Computed values

monoclinic HfO2 (P21/c), Si on Hf's site next to Y on Hf's site, charge 0, spin 1/2, about C1 symmetry, nucleus: Hf with 7 O at 2.02 to 2.32 Å, 2.12 Å from the atom with the most spin by PBEsol on HSE06 geometries (remark: a lower, rearranged state exists) -> Voronoi spin population of the atom 0.000 electrons